Simulation summary

ωB97M-V/C-PCM//B3LYP-D4 predicts that Si-N bond breaking by acid hydrolysis (H3O⁺, aqueous) in the Si(CH3)(NH2)2-NHSiH3 cluster model of SiCN (with 3 extra explicit water molecules and 1 M etchant, via an associative route) (remark: this method missed its lab check; the change with temperature is unreliable; probably overstates the barrier, as another protonated group would leave first; ωB97M-V's Si-N barriers are far below those from measured etch rates) has a lg(k/s⁻¹) per bond from Eyring theory at 80 °C and c(etchant) = 1 mol/L of 1.8 and a lg(k/s⁻¹) per bond from Eyring theory at 160 °C and c(etchant) = 1 mol/L of 3.6.
PBE0-D3(BJ)/SMD//B3LYP-D4 predicts that Si–O bond cleavage in Si(OSiH3)2(OH)-OSiH3 (SiO2 cluster model) by HF with acetic acid in aqueous solution (associative route in 1 M pre-associated etchant with 3 extra explicit solvent waters) (remark: this method missed its lab check; the change with temperature is unreliable) has a log10 of the Eyring rate constant per bond (s⁻¹) at 80 °C and 1 M preassociated etchant of 3.0.
r2SCAN-D4/SMD//B3LYP-D4 predicts that Si–O bond cleavage in Si(OH)3-OSi(OH)3 (a cluster model of SiO2) by HF2⁻ in aqueous solution (1 further explicit water, etchant at 1 mol/L, associative path) (remark: this method missed its lab check; the change with temperature is unreliable; with so few waters the separated reactants lie too high, so the etchant seems too reactive) has a lg(k/s⁻¹) per bond from Eyring theory at 80 °C and c(etchant) = 1 mol/L of 6.6.
LC-ωPBE-D3(BJ)/SMD//B3LYP-D4 predicts that the aqueous oxidation of the Si-Si bond of Si(OH)3-SiH3 (a cluster model of silicon) by peracetic acid with HF (3 further explicit waters, etchant at 1 mol/L, its parts already together, multistep oxidation) (remark: this method missed its lab check; the change with temperature is unreliable) has a log10 of the Eyring rate constant per bond (s⁻¹) at 80 °C and 1 M preassociated etchant of -2.6.
PBE0-D3(BJ)/SMD//B3LYP-D4 predicts that the aqueous cleavage of the Si-N bond of Si(OH)3-NHSi(OH)3 (a cluster model of silicon nitride) by OH⁻ (3 further explicit waters, etchant at 1 mol/L, associative path) (remark: this method missed its lab check; the change with temperature is unreliable; ωB97M-V's Si-N barriers are far below those from measured etch rates) has a lg(k/s⁻¹) per bond from Eyring theory at 80 °C and c(etchant) = 1 mol/L of 5.1.
PBE0-D3(BJ)/SMD//B3LYP-D4 gives hydrolysis of Si(GeH3)(OH)2–GeH3 (a cluster mimicking SiGe) at the Si–Ge bond promoted by NH3(aq) (with 3 extra explicit water molecules and 1 M etchant, via an associative route) (remark: this method missed its lab check; the change with temperature is unreliable; ωB97M-V's barriers for Ge and SiGe are far above those from measured etch rates) a lg(k/s⁻¹) per bond from Eyring theory at 80 °C and c(etchant) = 1 mol/L of 2.8.
LC-ωPBE-D3(BJ)/SMD//B3LYP-D4 predicts that F⁻ attack on a SiF3-GeH3 cluster representing SiGe with Si–Ge bond rupture in aqueous medium (with 3 extra explicit water molecules and 1 M etchant, via an associative route) (remark: this method missed its lab check; the change with temperature is unreliable; ωB97M-V's barriers for Ge and SiGe are far above those from measured etch rates) has a lg(k/s⁻¹) per bond from Eyring theory at 80 °C and c(etchant) = 1 mol/L of 1.5.
DLPNO-CCSD(T)/CBS//B3LYP-D4 plus ωB97M-V/SMD solvation gives the aqueous cleavage of the Si-O bond of Si(OSiH3)F2-OSiH3 (a cluster model of SiO2) by OH⁻ (3 further explicit waters, etchant at 1 mol/L, associative path) (remark: this method missed its lab check; the change with temperature is unreliable) a lg(k/s⁻¹) per bond from Eyring theory at 80 °C and c(etchant) = 1 mol/L of 2.9.
LC-ωPBE-D3(BJ)/SMD//B3LYP-D4 predicts that the aqueous cleavage of the Si-O bond of Si(OSiH3)3-OSiH3 (a cluster model of SiO2) by HF2⁻ (3 further explicit waters, etchant at 1 mol/L, associative path) (remark: this method missed its lab check; the change with temperature is unreliable) has a lg(k/s⁻¹) per bond from Eyring theory at 80 °C and c(etchant) = 1 mol/L of 1.8.
LC-ωPBE-D3(BJ)/SMD//B3LYP-D4 gives Ga-P bond breaking by acid hydrolysis (H3O⁺, aqueous) in the Ga(OH)2(H2O)-PH2 cluster model of GaP (extra explicit H2O: 2, etchant: 1 mol/L, reaction type: hydrolysis) (remark: this method missed its lab check; the change with temperature is unreliable; the metal has fewer neighbors than in many solids, so may react far more easily than its film; the metal may hold too few waters; ωB97M-V's barriers on metals are below measured ones) a lg(k/s⁻¹) per bond from Eyring theory at 80 °C and c(etchant) = 1 mol/L of 4.5 and a lg(k/s⁻¹) per bond from Eyring theory at 160 °C and c(etchant) = 1 mol/L of 6.0.
DLPNO-CCSD(T)/CBS//B3LYP-D4 plus ωB97M-V/SMD solvation predicts that the aqueous cleavage of the Si-Cl bond of Si(OSiH3)(OH)2-Cl (a cluster model of SiO2 with leftover Cl) by water (3 additional explicit water molecules, pure water, direct pathway without an adduct) (remark: this method missed its lab check; the change with temperature is unreliable) has a log10 of the pseudo-first-order Eyring rate constant per bond in s⁻¹ at 80 °C in pure water of 4.9 and a log10 of the pseudo-first-order Eyring rate constant per bond in s⁻¹ at 160 °C in pure water of 4.9.
ωB97M-V/C-PCM//B3LYP-D4 gives the reaction in water in which the HO2⁻ anion oxidizes the Ge–H bond of the Ge cluster model GeH(GeH3)2-H (extra explicit H2O: 2, etchant: 1 mol/L, mechanism: one-step oxidation) (remark: this method missed its lab check; the change with temperature is unreliable; B3LYP-D4 and ωB97M-V disagree, so the saddle may be misplaced; probably too high, as this functional overestimates saddles with a long O-O bond; ωB97M-V's barriers for Ge and SiGe are far above those from measured etch rates) a lg(k/s⁻¹) per bond from Eyring theory at 80 °C and c(etchant) = 1 mol/L of -10.2.
PBE0-D3(BJ)/SMD//B3LYP-D4 gives the aqueous cleavage of the Zr-O bond of Zr(OH)3-OSi(OH)3 (a cluster model of a silicate of Zr) by HCl (3 further explicit waters, etchant at 1 mol/L, its parts already together, a path on which the metal first binds the new group) (remark: this method missed its lab check; the change with temperature is unreliable; the vibrations don't confirm a saddle; the metal has fewer neighbors than in many solids, so may react far more easily than its film; the metal may hold too few waters; ωB97M-V's barriers on metals are below measured ones; forms with a further bridge, which can be much lower, were left out) a log10 of the Eyring rate constant per bond (s⁻¹) at 80 °C and 1 M preassociated etchant of 3.7.
LC-ωPBE-D3(BJ)/SMD//B3LYP-D4 gives the splitting of Zn(OH)(H2O)2-OZn(OH)(H2O)2 at the Zn-O linkage by aqueous H3PO4 etchant (cluster model for IGZO, ITO and other In, Ga, Zn or Sn oxides) (1 M etchant, 3 more waters treated explicitly, bond from the metal to the incoming group forms first) (remark: this method missed its lab check; the change with temperature is unreliable; the metal has fewer neighbors than in many solids, so may react far more easily than its film; the metal may hold too few waters; ωB97M-V's barriers on metals are below measured ones; forms with a further bridge, which can be much lower, were left out) a lg(k/s⁻¹) per bond from Eyring theory at 80 °C and c(etchant) = 1 mol/L of 9.3 and a lg(k/s⁻¹) per bond from Eyring theory at 160 °C and c(etchant) = 1 mol/L of 10.0.
PBE0-D3(BJ)/SMD//B3LYP-D4 predicts that the reaction of water with GeH(GeH3)2-H (a cluster model for germanium) that breaks the Ge-H bond in aqueous solution (6 additional explicit water molecules, pure water, direct pathway without an adduct) (remark: this method missed its lab check; the change with temperature is unreliable; ωB97M-V's barriers for Ge and SiGe are far above those from measured etch rates) has a log10 of the pseudo-first-order Eyring rate constant per bond in s⁻¹ at 80 °C in pure water of -16.0 and a log10 of the pseudo-first-order Eyring rate constant per bond in s⁻¹ at 160 °C in pure water of -12.2.
PBE0-D3(BJ)/SMD//B3LYP-D4 gives the aqueous cleavage of the Si-N bond of Si(NH2)3-N(SiH3)2 (a cluster model of silicon nitride) by water (helped by H2PO4⁻) (3 further explicit waters, etchant at 1 mol/L, associative path) (remark: this method missed its lab check; the change with temperature is unreliable; probably overstates the barrier, as another protonated group would leave first; a lower path may exist; ωB97M-V's Si-N barriers are far below those from measured etch rates) a lg(k/s⁻¹) per bond from Eyring theory at 80 °C and c(etchant) = 1 mol/L of -4.8 and a lg(k/s⁻¹) per bond from Eyring theory at 160 °C and c(etchant) = 1 mol/L of -1.3.
LC-ωPBE-D3(BJ)/SMD//B3LYP-D4 gives Si–Cl hydrolysis of SiCl3-Cl (aqueous, HF-assisted) (with 3 extra explicit water molecules and 1 M etchant, via an associative route) (remark: this method missed its lab check; the change with temperature is unreliable) a lg(k/s⁻¹) per bond from Eyring theory at 80 °C and c(etchant) = 1 mol/L of 2.3.
r2SCAN-D4/SMD//B3LYP-D4 predicts that the aqueous oxidation of the Si-Si bond of Si(OH)F-Si on an edge of a ten-atom cage cut from silicon and capped with H, as on a (100) face (a cluster model of silicon) by HO2⁻ (3 further explicit waters, etchant at 1 mol/L, multistep oxidation) (remark: this method missed its lab check; the change with temperature is unreliable; rough, as its top isn't a saddle) has a lg(k/s⁻¹) per bond from Eyring theory at 80 °C and c(etchant) = 1 mol/L of 7.1.
ωB97M-V/C-PCM//B3LYP-D4 gives Sc–O bond cleavage in Sc(OH)2(H2O)-OSc(OH)2(H2O) (a cluster model of Sc2O3) by OH⁻ in aqueous solution (extra explicit H2O: 3, etchant: 1 mol/L, reaction type: hydrolysis) (remark: this method missed its lab check; the change with temperature is unreliable; the metal has fewer neighbors than in many solids, so may react far more easily than its film; the metal may hold too few waters; ωB97M-V's barriers on metals are below measured ones; forms with a further bridge, which can be much lower, were left out) a lg(k/s⁻¹) per bond from Eyring theory at 80 °C and c(etchant) = 1 mol/L of 4.9.
ωB97M-V/C-PCM//B3LYP-D4 predicts that the oxidation of the Si–H bond in the SiGe cluster model SiH2(GeH3)–H by H2O2 in aqueous solution (3 more waters included explicitly, 1 mol dm⁻³ etchant, oxidation proceeds stepwise) (remark: this method missed its lab check; the change with temperature is unreliable) has a lg(k/s⁻¹) per bond from Eyring theory at 80 °C and c(etchant) = 1 mol/L of -9.0.
r2SCAN-D4/SMD//B3LYP-D4 predicts that the aqueous oxidation of the Si-H bond of Si(OH)-H on an edge of a ten-atom cage cut from silicon and capped with H, as on a (100) face (a cluster model of silicon) by HO2⁻ (3 more waters included explicitly, 1 mol dm⁻³ etchant, oxidation proceeds stepwise) (remark: this method missed its lab check; the change with temperature is unreliable) has a lg(k/s⁻¹) per bond from Eyring theory at 80 °C and c(etchant) = 1 mol/L of 7.0.
LC-ωPBE-D3(BJ)/SMD//B3LYP-D4 predicts that the aqueous cleavage of the Si-N bond of SiH2(NH2)-NHSiH3 (a cluster model of hydrogen-rich nitride or polysilazane) by F⁻ (with 3 extra explicit water molecules and 1 M etchant, via an associative route) (remark: this method missed its lab check; the change with temperature is unreliable; ωB97M-V's Si-N barriers are far below those from measured etch rates) has a lg(k/s⁻¹) per bond from Eyring theory at 80 °C and c(etchant) = 1 mol/L of -0.2.
PBE0-D3(BJ)/SMD//B3LYP-D4 gives the aqueous cleavage of the Si-O bond of Si(CH3)3-OSi(OH)3 (a cluster model of a silylated oxide or low-k film) by NH3 (3 additional explicit water molecules, 1 M etchant, direct pathway without adduct formation) (remark: this method missed its lab check; the change with temperature is unreliable) a lg(k/s⁻¹) per bond from Eyring theory at 80 °C and c(etchant) = 1 mol/L of -4.8.
PBE0-D3(BJ)/SMD//B3LYP-D4 gives the aqueous cleavage of the Si-N bond of Si(NH2)3-NH2 (a cluster model of silicon nitride) by F⁻ (3 further explicit waters, etchant at 1 mol/L, associative path) (remark: this method missed its lab check; the change with temperature is unreliable; ωB97M-V's Si-N barriers are far below those from measured etch rates) a lg(k/s⁻¹) per bond from Eyring theory at 80 °C and c(etchant) = 1 mol/L of 0.0.